Calculated properties

Calculations on substitutional Ag on the Fe site (site 3 of 3) in MnFe2Pt2Ni in #123 (1 of 16 replaced) with r²SCAN+rVV10 (remark: not the ground state) yield a density of states within about 0.4 eV of the Fermi level of 0.616 states/eV per atom, a spin polarisation near the Fermi level of -54.44 %, a net spin moment of the cell of 91.73 μB and a largest spin moment on one atom of 3.885 μB.
Calculations on a neutral O-site vacancy (1-fold site) in RuCu2O5 in #12 (cell size N_atoms = 32) with r²SCAN yield a density of states within about 0.4 eV of the Fermi level of 0.538 states/eV per atom.
Calculations on Cl substituting for N (site 4 of 4) in Hf5TiN6 in P2/m (1 in 12) with optB88-vdW yield a density of states within about 0.4 eV of the Fermi level of 0.338 states/eV per atom.
With TM, we obtain for substitutional vanadium on the Ta site in TaWS4 in #59 (1 of 4 replaced) a density of states within about 0.4 eV of the Fermi level of 0.444 states/eV per atom.
With PBEsol, we obtain for a neutral P-site vacancy in AmP in #225 (cell size N_atoms = 32) a density of states within about 0.4 eV of the Fermi level of 2.073 states/eV per atom, a spin polarisation near the Fermi level of 97.08 %, a net spin moment of the cell of 98.94 μB and a largest spin moment on one atom of 5.871 μB.
Calculations on a neutral In-site vacancy (next to 4 N) in In4N2PAs in #156 (cell size N_atoms = 32) with r²SCAN+D4 yield a density of states within about 0.4 eV of the Fermi level of 0.291 states/eV per atom.
Calculations on a neutral Nb vacancy (site 4 of 4) in Nb15In in Pm-3m (32-atom cell) with PBEsol yield a density of states within about 0.4 eV of the Fermi level of 1.092 states/eV per atom.
Calculations on Ti3IrRh2 in #123 with HSE06 yield a density of states within about 0.4 eV of the Fermi level of 0.712 states/eV per atom.
Calculations on ZnSnBi2 in #122 with HSEsol yield a density of states within about 0.4 eV of the Fermi level of 0.072 states/eV per atom.
Calculations on substitutional Cl on the B site (9-fold site) in Ba2Pd5B4 in #12 (1 of 12 replaced) with r²SCAN+SOC yield a density of states within about 0.4 eV of the Fermi level of 0.263 states/eV per atom.
With PBEsol, we obtain for CuZr2Sb3 in P-4m2 a density of states within about 0.4 eV of the Fermi level of 0.564 states/eV per atom.
Calculations on Au substituting for Ag in Y4Ag in I4/m (1 in 5) with r²SCAN yield a density of states within about 0.4 eV of the Fermi level of 1.246 states/eV per atom.
With r²SCAN, we obtain for a neutral Ga-on-In antisite in BaIn4Ga3 in #123 (cell size N_atoms = 32) a density of states within about 0.4 eV of the Fermi level of 0.309 states/eV per atom.
With HSE06, we obtain for Ta2Ru5As in #55 a density of states within about 0.4 eV of the Fermi level of 0.287 states/eV per atom.
Calculations on substitutional Sn on the Ga site (14-fold site) in Rh2NiGa3 in #123 (1 of 12 replaced) with OFR2 yield a density of states within about 0.4 eV of the Fermi level of 0.461 states/eV per atom.
Calculations on a neutral Ga-on-Al antisite in Mg6GaAl in P4/mmm (64-atom cell) with BEEF-vdW (remark: doubtful) yield a density of states within about 0.4 eV of the Fermi level of 0.376 states/eV per atom.